Simulation summary

When CF2OS [P21/c] is calculated with rVV10, the density is 2.139 g/cm³, the mean distance to the nearest neighbour is 1.410 Å, the lattice constant b is 9.246 Å, the β of the conventional cell is 117.2 ° and the mean distance from the F site to its first shell of neighbours is 1.509 Å.